First-principles data

With AM05, we obtain for Ag2Cu3NiSn2 [#6] ((001) biaxial strain, ε = -3.6%) a N(E) within ~0.2 eV of EF of 0.346 states/eV per atom.
Calculations on Pb4S2SeTe [Cmmm] (+2% uniaxial strain along [010], other dimensions held) with PET-OMat-S (machine-learned potential) yield a strain energy per atom of 3.757 meV per atom and a uniaxial normal stress (compression negative) of 1.930 GPa.
With r²SCAN, we obtain for ordered W0.6Mo0.4 [#12] ((001) biaxial strain, ε = +0.8%) a N(E) within ~0.2 eV of EF of 0.469 states/eV per atom, a strain energy per atom of 3.251 meV per atom and a mean in-plane normal stress in the tension-positive convention of 4.245 GPa.
Calculations on ZrMoN2 [P-6m2] with r²SCAN yield a N(E) within ~0.2 eV of EF of 0.365 states/eV per atom and an average Fermi velocity of 4.524 10⁵ m/s.